Simulation summary

compound & space group & functional & Co-site bond length averaged over the 6 nearest neighbours [Å] \\
\hline
Co$_2$P$_2$O$_7$ & C2/m & HSE & 2.140 \\